Formula & Space group & System & Method & Remark & Result \\
\hline
MgCd2S3 & P3m1 & -1% biaxial strain in the (0001) plane & r2SCAN & - & lattice parameter a 4.078 Å; c lattice constant 20.20 Å; density ρ 3.943 g cm⁻³; ⟨dNN⟩ 2.494 Å; minimum first-shell coordination distance d_min of S 2.448 Å; d_max from S to its first coordination shell 2.545 Å \\
ZnCdO4 & P2_1/c & - & HSE06 & - & atomic volume 11.0 Å³/atom \\
CdPbO3 & R-3 & - & PBEsol & - & lowest optical-branch frequency at the BZ center (negative for an imaginary mode) 86.15 cm⁻¹ \\
HfZrLi2 & P4mm & - & PBEsol & - & bulk modulus B 33 GPa \\
Mg2HfZn3 & P4/mmm & - & PET-MAD-S 1.6 (machine-learned potential) & - & arithmetic mean of the Voigt and Reuss shear moduli 37.44 GPa; Hill-averaged Young's modulus 95.17 GPa; elastic constant C11 103.5 GPa; elastic constant C12 57.67 GPa; elastic constant C13 56.44 GPa; elastic constant C33 80.78 GPa \\
MgCd2O3 & Immm & - & HSE06 & - & computed energy gap 1.75 eV \\
HfV2WN4 & Pmm2 & - & r2SCAN & - & density ρ 11.11 g cm⁻³; ⟨dNN⟩ 2.108 Å; lattice parameter a 2.881 Å; lattice parameter b 5.432 Å; c lattice constant 4.968 Å; average V-site bond length (6 nearest neighbors) 2.146 Å \\
AgCd2AlTe4 & I-42m & - & PBEsol & - & atomic volume 32.0 Å³/atom \\
MgHf3C & Pm-3m & - & BLYP & doubtful: it includes the strain energy of another functional's geometry & formation enthalpy -0.37 eV/atom \\
TaMo5Rh2 & P-4m2 & - & r²SCAN+SOC & doubtful: it includes the strain energy of another functional's geometry & formation enthalpy -0.07 eV/atom \\
CoCuPt8 & Cmmm & - & HSE06 & - & computed energy gap 0.00 eV \\
GaAlO2 & R-3m & - & r2SCAN & - & DOS near EF (about ±0.2 eV) 0.008 states/eV per atom \\
Ti2Ni3 & C2/m & - & WC & - & DOS near EF (about ±0.2 eV) 0.938 states/eV per atom \\
C40 chromium disilicide & P6_222 & -0.5% biaxial strain in the (0001) plane & PET-OMat-S (machine-learned potential) & - & energy relative to the unstrained structure 0.715 meV/atom; mean in-plane stress σ∥ (positive = tensile) -1.956 GPa \\
Sn3S5Te & P31m & - & rVV10 & - & formation enthalpy -0.41 eV/atom \\
ScAgSSe & Cm & -2% biaxial strain in the (010) plane & MACE-MPA-0 (machine-learned potential) & without LO-TO splitting & highest Γ-point phonon frequency 278 cm⁻¹ \\